Calculated properties

[r2SCAN] Fe2MoB4 [Immm], uniaxial strain ε = -1% along [010]: mean density of states in a window of roughly ±0.2 eV centred on EF = 0.399 states/eV per atom, spin polarisation in the vicinity of the Fermi level = -44.20 %, maximum spin magnetic moment on a single atom = 1.191 μ_B